Calculated properties

C₄SiTaTi₂ [P3m1, No. 156], under uniaxial strain of -2.4% in the [0001] direction by HSE06 → density of states within about 0.2 eV of the Fermi level 0.188 states/eV per atom, energy relative to the unstrained cell 4.961 meV/atom, uniaxial stress, positive in tension -5.060 GPa
intermetallic SrHg₂In₂ [I4/mmm, No. 139] by LAK → density of states within about 0.2 eV of the Fermi level 0.344 states/eV per atom